Calculations on orthorhombic ordered Sc0.5In0.5N (Pmc2_1, orthorhombic) with DFT-PBEsol yield a ΔEf of -0.89 eV/atom.

Calculations on a neutral aluminum antisite on the gallium site (Al(Ga)) (site 2 of 3) in monoclinic ordered In0.25Ga0.375Al0.375N (Cm, monoclinic) (32-atom cell, from the pure elements) with DFT (LDA) (remark: doubtful: it includes the strain energy of another functional's geometry) yield a ΔEf of -1.78 eV.

Calculations on V2O5 (P-1) with DFT-r2SCAN yield an a-axis length of 3.552 Å, a lattice parameter b of 4.301 Å, a unit-cell parameter c of 6.030 Å, a crystallographic density Dx of 3.431 g/cm³, an avg. NN distance rNN of 1.697 Å and an avg. distance from V to its 6 NNs of 1.973 Å. Experiment gives V2O5 (Pmmn) a density of 3.357 g/cm³.

Calculations on a thin film exposing the (100) face of copper(II) niobate (about 11 Å thick (on the ordered crystal's own axes), with Se for the outermost O) with HISS (remark: doubtful: this k-mesh is coarse for a metal) yield a work function Φ of 5.48 eV.

With r2SCAN+rVV10, we obtain for tin substituting for germanium (Sn(Ge)) in monoclinic GeCu2O4 (C2/c, monoclinic) (1 in 4) (remark: doubtful: it includes the strain energy of another functional's geometry) a substitution energy E_sub of 0.72 eV.

With r2SCAN+SOC, we obtain for a neutral magnesium antisite on the gallium site (Mg(Ga)) (site 2 of 2) in monoclinic Mg-Ag-Ga compound MgAg5Ga6 (C2/m, monoclinic) (36-atom cell) a density of states N(E) averaged over approximately EF ± 0.4 eV of 0.315 states/eV per atom.

Calculations on the (100) face of monoclinic ordered GaP0.4As0.4Sb0.2 (C2, monoclinic) (8.9 Å film) with HISS yield an ionization energy of 5.15 eV.

Calculations on a thin film exposing the (001) face of Ni-Au compound NiAu2 (about 13 Å thick, with Cu for the outermost Au) with DFT-PBEsol yield a total magnetic moment per atom of 0.08 Bohr magnetons per atom.